DFT results

Sc3IrRuTl (I4/mmm) by PET-OMat-S (machine-learned potential) => Hill shear modulus 47.87 GPa, Young's modulus (Voigt–Reuss–Hill average) 122.4 GPa, maximum phonon frequency at Γ (simulation cell) 314.2 1/cm, enthalpy of mixing ΔH_mix from the P4/mmm end members Sc3Ru2Tl and Sc3Ir2Tl -18.18 meV per atom, ν (Hill average) 0.278, longitudinal wave speed cL in a polycrystal 4.101 km s⁻¹
SnAs2Te4 (R-3m, No. 166) by optB88-vdW => atomic volume 31.0 Å³ per atom
Mg2CdZnO4 (I-42m) by r²SCAN (remark: without LO-TO splitting) => highest optical phonon frequency at Γ 532 1/cm
Ti3BC3 (P4/mmm, No. 123) by HISS => density of states within about 0.2 eV of the Fermi energy 0.168 states/eV per atom, Hill shear modulus 191.7 GPa, Young's modulus (Voigt–Reuss–Hill average) 459.6 GPa, single-crystal elastic constant C11 508.0 GPa, single-crystal elastic constant C12 121.4 GPa, single-crystal elastic constant C13 96.47 GPa